DFT results

Calculations on Al3GaP3As [R3m, #160] with PBEsol yield a transverse acoustic velocity vT in polycrystalline form of 3.796 km/s and a Debye temperature from elastic constants of 456.0 K.

Calculations on BiZnAg [Cmcm, #63] with vdW-DF2 yield a D(E) averaged from about 0.2 eV below to about 0.2 eV above EF of 0.316 states/eV per atom.